Computed values

DFT (LDA) predicts that trigonal F12 Hf1 Sn1 Tl4 (P-3m1, trigonal) has a crystallographic density Dx of 7.949 g/cm^3, an average nearest-neighbour interatomic distance of 2.145 angstrom, a length of lattice vector a of 5.903 angstrom, a lattice parameter c of 9.294 angstrom and a ⟨d⟩ from the Hf site to its 6 NNs of 1.987 angstrom. DFT-PBEsol gives cubic Ba1 O6 Sn1 Ti2 (Fm-3m, cubic) a crystallographic density Dx of 6.059 g/cm^3, an average nearest-neighbour interatomic distance of 2.135 angstrom, a length of lattice vector a of 7.888 angstrom and a ⟨d⟩ from the Ba site to its 12 NNs of 2.789 angstrom. In experiments on V2S5 (phase not stated), the density is 3 g/cm³ (specific gravity). DFT-r2SCAN gives V2S5 (I4/mmm) a crystallographic density Dx of 2.153 g/cm^3, an average nearest-neighbour interatomic distance of 2.194 angstrom, a length of lattice vector a of 6.111 angstrom, a lattice parameter c of 10.83 angstrom and a ⟨d⟩ from the S site to its 2 NNs of 2.215 angstrom. DFT-PBEsol gives AlGa3O6 (Cm) (remark: doubtful) a crystallographic density Dx of 5.333 g/cm^3 and a conventional unit-cell parameter β of 103.6 deg. As measured, Si1 Ti1 (Pnma) has a density of 4.21 g/cm³ (X-ray). DFT-PBE gives tetragonal Si1 Ti1 (I-4m2, tetragonal) a crystallographic density Dx of 3.945 g/cm^3, an average nearest-neighbour interatomic distance of 2.515 angstrom, a length of lattice vector a of 4.842 angstrom, a lattice parameter c of 2.728 angstrom and a ⟨d⟩ from the Ti site to its 6 NNs of 2.586 angstrom. rev-vdW-DF2 predicts that monoclinic Pb4 S1 Se1 Te2 (Pm, monoclinic) has a crystallographic density Dx of 7.833 g/cm^3, an average nearest-neighbour interatomic distance of 3.026 angstrom, a length of lattice vector a of 4.521 angstrom, a lattice parameter b of 4.451 angstrom, a lattice parameter c of 12.59 angstrom and a conventional unit-cell parameter β of 90.14 deg. DFT-PBEsol predicts that orthorhombic O8 Sn1 Ti3 (Cmmm, orthorhombic) has a crystallographic density Dx of 4.990 g/cm^3, an average nearest-neighbour interatomic distance of 1.959 angstrom, a length of lattice vector a of 6.562 angstrom, a lattice parameter b of 6.567 angstrom, a lattice parameter c of 6.029 angstrom and a ⟨d⟩ from the Sn site to its 6 NNs of 2.059 angstrom. PBE+D3(BJ) predicts that trigonal Re1 S2 Se2 W1 (P3m1, trigonal) has a crystallographic density Dx of 8.997 g/cm^3, an average nearest-neighbour interatomic distance of 2.441 angstrom, a length of lattice vector a of 3.185 angstrom, a lattice parameter c of 12.44 angstrom and a ⟨d⟩ from the Re site to its 6 NNs of 2.469 angstrom. DFT (LDA) gives monoclinic B1 N3 Sc2 (C2/m, monoclinic) a crystallographic density Dx of 3.981 g/cm^3, an average nearest-neighbour interatomic distance of 1.887 angstrom, a length of lattice vector a of 10.23 angstrom, a lattice parameter b of 2.910 angstrom, a lattice parameter c of 8.917 angstrom and a conventional unit-cell parameter β of 116.2 deg. DFT-PBE gives GeBiInSe4 (I-4m2) a crystallographic density Dx of 6.303 g/cm^3, an average nearest-neighbour interatomic distance of 2.833 angstrom, a length of lattice vector a of 5.788 angstrom, a lattice parameter c of 11.20 angstrom and a ⟨d⟩ from the In site to its 6 NNs of 2.854 angstrom. DFT-PBEsol predicts that Sc4Y2O9 (R3) has a crystallographic density Dx of 4.735 g/cm^3, an average nearest-neighbour interatomic distance of 2.091 angstrom, a length of lattice vector a of 5.960 angstrom, a lattice parameter c of 17.15 angstrom and a mean distance between the Sc site and its first-shell neighbors of 2.221 angstrom. DFT-PBEsol gives tetragonal Cr1 Cu1 Te2 (P-4m2, tetragonal) a crystallographic density Dx of 5.912 g/cm^3, an average nearest-neighbour interatomic distance of 2.555 angstrom, a length of lattice vector a of 4.226 angstrom, a lattice parameter c of 5.831 angstrom and a ⟨d⟩ from the Cr site to its 4 NNs of 2.593 angstrom. rev-vdW-DF2 gives orthorhombic Cd1 Mg5 S6 (Cmm2, orthorhombic) a crystallographic density Dx of 2.898 g/cm^3, an average nearest-neighbour interatomic distance of 2.589 angstrom, a length of lattice vector a of 6.709 angstrom, a lattice parameter b of 19.69 angstrom, a lattice parameter c of 3.698 angstrom and a ⟨d⟩ from the Mg site to its 4 NNs of 2.636 angstrom. DFT-r2SCAN predicts that orthorhombic Hf3 O8 Si1 (Cmmm, orthorhombic) (Pmmm ordered phase) has a crystallographic density Dx of 8.578 g/cm^3, an average nearest-neighbour interatomic distance of 1.915 angstrom, a length of lattice vector a of 6.579 angstrom, a lattice parameter b of 6.589 angstrom and a lattice parameter c of 6.177 angstrom. DFT-PBEsol gives trigonal B2 In1 N2 P1 (P3m1, trigonal) a crystallographic density Dx of 4.928 g/cm^3, an average nearest-neighbour interatomic distance of 1.794 angstrom, a length of lattice vector a of 3.115 angstrom, a lattice parameter c of 7.835 angstrom and a ⟨d⟩ from the In site to its 4 NNs of 2.091 angstrom. DFT-PBE predicts that hexagonal Al1 C2 In1 Ta4 (P-6m2, hexagonal) has a crystallographic density Dx of 12.22 g/cm^3, an average nearest-neighbour interatomic distance of 2.377 angstrom, a length of lattice vector a of 3.130 angstrom, a lattice parameter c of 14.25 angstrom and a ⟨d⟩ from the Ta site to its 3 NNs of 2.188 angstrom.